Simulation summary

[WC] Ti3WAu2 in P4/mmm: electronic density of states near the Fermi level (within about 0.2 eV) = 0.990 states/eV per atom, DOS spin polarization near EF = 6.31 %
[TASK] Fe3Al (triiron aluminide) in Fm-3m: electronic density of states near the Fermi level (within about 0.2 eV) = 0.842 states/eV per atom, mean Fermi speed = 3.324 10⁵ m/s, DOS spin polarization near EF = -66.98 %, largest atomic spin magnetic moment = 2.765 μ_B; vs observed: ordered moment 1.46 μB (for Fe, Fe II site, average)
[DFT (PBEsol)] BaMn2As2O in P4/mmm: lattice constant a = 4.039 angstrom, density = 6.465 g cm⁻³, mean nearest-neighbour (NN) spacing = 2.409 angstrom
[GW (G0W0 from PBEsol)] MgSnF6 (magnesium hexafluorostannate) in P312: calculated smallest direct gap = 9.376 eV